| Formula | Space group | Method | Real part ε$_{1}$ of the complex permittivity for 633 nm light | Imaginary part of the relative permittivity at 633 nm |
|---|---|---|---|---|
| SrCu$_{3}$Rh$_{4}$O$_{12}$ | Im-3 | r2SCAN+U | 11 | 6.5 |
| V$_{3}$C | Pmmn | r2SCAN meta-GGA | 5.0 | 29 |
| Ir$_{3}$Cu | R-3m | r2SCAN meta-GGA | -28 | 31 |
| YPtGa$_{4}$ | Cmcm | r2SCAN meta-GGA | -3.2 | 28 |
| Ca2PdAuN | P4/mmm | r2SCAN meta-GGA | 7.6 | 16 |
| Sc2Ru4Al3 | P-3m1 | r2SCAN meta-GGA | 1.7 | 25 |
| Sr$_{2}$GaBiAs | P2$_{1}$/m | r2SCAN+rVV10 | 5.9 | 6.5 |
| Sc$_{2}$TiIr$_{3}$ | P4/mmm | r2SCAN meta-GGA | -1.7 | 21 |
| La$_{4}$Pt$_{3}$Te | P6$_{3}$/mmc | r2SCAN meta-GGA | -8.9 | 11 |
| Ge$_{2}$SbO$_{6}$ | C2/c | r2SCAN meta-GGA | 3.0 | 0.05 |
| Ca$_{3}$PtIn$_{3}$Ge$_{2}$ | P-62m | r2SCAN meta-GGA | 9.2 | 22 |
| CaTiIr | P4/nmm | r2SCAN meta-GGA | -0.99 | 13 |
| SrZn | P6$_{3}$/mmc | r2SCAN+rVV10 | -11 | 8.1 |
| LiIrB | Fddd | r2SCAN meta-GGA | 11 | 16 |
| Pt$_{2}$AuZn$_{5}$ | I4/mmm | r2SCAN meta-GGA | -17 | 9.4 |
| LaHgGe | C2/m | r2SCAN meta-GGA | 2.9 | 13 |